First-principles data

AlN (aluminium nitride), germanium-nitrogen pair (Ge_Al–N_i), charge +1, spin 1/2, about Cs symmetry, nucleus: Al with 5 N at 1.91 to 2.22 Å, 3.22 Å from the atom with the most spin by PBEsol on HSE06 geometries → ²⁷Al quadrupolar coupling constant -4.69 MHz, net unpaired spin inside the atomic Voronoi polyhedron -0.003 electrons